HSE06 (partly with r2SCAN force constants) + T-matrix and Boltzmann transport predicts that W on Ga's site in ZnInGaO4 (R3m) (ordered model, charge +3, no free-carrier scattering, 1e20 defects/cm³) (remark: the same calculation in r2SCAN missed its lab check on dopants that give free carriers; the defect's scattering is probably a little low; the real, disordered material conducts heat much less well) has a mean phonon scattering rate at 0.5 THz due solely to defect-induced IFC changes of 0.028 ns⁻¹, a mean phonon scattering rate at 1 THz due solely to defect-induced IFC changes of 0.40 ns⁻¹, a mean phonon scattering rate at 1.5 THz due solely to defect-induced IFC changes of 1.9 ns⁻¹, a mean phonon scattering rate at 2 THz due solely to defect-induced IFC changes of 7.2 ns⁻¹, a mean phonon scattering rate at 3 THz due solely to defect-induced IFC changes of 63 ns⁻¹ and a mean phonon scattering rate at 4 THz due solely to defect-induced IFC changes of 95 ns⁻¹.

PBEsol ΔSCF on r2SCAN+rVV10 geometries predicts that an S atom (in F3S; bonded to 3 F, and to Rh of the surface) of reacted SF6 (split into F3S (on Rh) and 3 × F (on Rh)) on adsorbate-free Rh (111) facet (coverage = 1.01/nm2) (remark: its lab check passed, but had no case like this; other products may be lower) has a S 2p3/2 core-level binding energy (CLBE, Fermi-level reference, aligned to one measured peak) of 167.35 eV.

ωB97M-V/SMD//B3LYP-D4 predicts that the Si(GeH3)(OH)2-GeH3 + CH3C(O)OOH reaction in water (Si-Ge bond oxidation, cluster model of SiGe) (extra explicit H2O: 3, etchant: 1 mol/L, reaction type: multistep oxidation) (remark: this method missed its lab check) has an electronic complexation energy (reactant complex minus separated reactants) of -48.3 kJ mol⁻¹, an electronic energy change from the isolated reactants to the first TS (silicon–oxygen bond formation and 2 hydrogen transfers) of 12.5 kJ mol⁻¹, an electronic energy of the adduct intermediate relative to the separated reactants of 2.4 kJ mol⁻¹, an electronic energy of the second transition state relative to the separated reactants (Ge-O forms, Si-Ge breaks and O-O breaks) of 7.3 kJ/mol and an electronic energy of the post-reaction complex with respect to the separated reactants of -528.0 kJ mol⁻¹.

r²SCAN predicts that wurtzite Al0.83Sc0.17N doped with O (12.5% of anion sites), charge-compensated by cation vacancies (4.17% of cation sites) (zero stress, one Al38Sc8N42O6 special quasirandom structure (SQS)) (remark: not checked against measurements) has an a-axis lattice parameter of 3.189 Å and a cell length c of 4.977 Å.

r2SCAN+rVV10 predicts that the band of the Hf-Si stretch of Si bonded to three Ge and Hf (mixed with the motion of the slab's own bonds; Hf-Cl stretch of Cl bonded to Hf; one mode per cell) at the reacting site after the step Si-H* + HfCl4 → Si-HfCl3* + HCl on H-terminated Si0.5Ge0.5(100)-(2×1) (one H per dimer atom) (1.2 nm² surface cell) (remark: one random arrangement of the alloy; the product may have lower forms; less sure, as it couples to atoms that were held) has a contribution of the assigned motion to the band of 45 %.

HSE06 ΔSCF on r2SCAN+rVV10 geometries gives a Si atom (in C3H9O3Si; bonded to O and 2 C, and to O of the surface) of the adsorbed product of the step O-SiMe3* + O3 → O-SiMe2(OOOMe)* (earlier: SiMe3(NMe2) binds at O-H and loses NMe2 as HNMe2) on α-cristobalite SiO2(101) with 4.9 single silanols per nm² (coverage 0.61 per nm²) (remark: not checked against measurements; the product may have lower forms) a Si 2p3/2 CLS (reference: Si bonded to N and 3 C in SiMe3(NMe2) vapor) of 1.68 eV.

HSE predicts that Sr-doped tetragonal (P42/nmc) ZrO2 with Sr on 9.38% of cation sites and compensating vacancies on 4.69% of O sites (zero stress, one Zr29Sr3O61 special quasirandom structure (SQS)) (remark: the same calculation in r2SCAN+rVV10 missed its lab check; the tetragonal cell is distorted, and is tetragonal only on average; the cell is held, and may deform if free; nearer to cubic than to tetragonal) has an average low-frequency dielectric constant at constant strain of 31.2, a minimum principal static dielectric constant (clamped, constant strain) of 25.8, a second-largest principal static permittivity at constant strain of 27.9 and a highest principal static k value at fixed strain of 40.0.

GGA-PBEsol gives polar orthorhombic (Pca21) Hf0.5Zr0.5O2 with Al on 6.25% of the cation sites and compensating vacancies on 1.56% of the O sites ((001) film at -3% biaxial strain, one quasi-random Hf15Zr15Al2O63 cell) (remark: not checked against measurements) an average low-frequency dielectric constant at constant strain of 23.7, a clamped out-of-plane dielectric constant of the film (static) of 28.0, a direction-averaged optical permittivity of 5.25, a static dielectric constant along the long a axis at fixed strain of 19.7, a constant-strain static dielectric constant, b-axis component of 23.3 and a clamped static relative permittivity along the polar axis c of 28.0.